First-principles data

Task: estimate the GGA-PBEsol result for BaNiBr6 (No. 166).
Answer: V/N 27.4 Å³ per atom

Q: What does vdW-DF give for YScCSe (P-3m1)?
A: The V/N is 19.1 Å³ per atom.

Q: What does GGA-PBEsol give for aluminium niobate (AlNbO4) (No. 216)?
A: The V/N is 23.7 Å³ per atom.

Task: estimate the MACE-MPA-0 (machine-learned potential) result for Pd2NiIn4 (No. 166) (remark: without LO-TO splitting).
Answer: ω_max(Γ) 180 cm⁻¹